- a-InGaZnO4, Zn atom (bonded to 4 O; 3.80 Å from the defect) at an O vacancy holding one H (charge -1; as H on metal; the missing O was bonded to 1 In, 1 Ga and 1 Zn; nearest metals In at 1.6 Å, Ga at 1.7 Å, Zn at 2.5 Å, Zn at 2.7 Å and Ga at 3.7 Å): LAK on r2SCAN geometries (remark: such values missed their lab check; a learned potential made the glass; metals trap two of the electrons, and in HSE06 such forms are almost never as stable as charge +1) quadrupole coupling C_Q of ⁶⁷Zn 21.4 MHz